Calculated properties

crystal	space group	method	mixing energy relative to In$_{2}$O$_{3}$ and Sc$_{2}$O$_{3}$ in the C2/m structure [meV per atom]
Sc4In2O9	Cm	SevenNet-0 (machine-learned potential)	20.23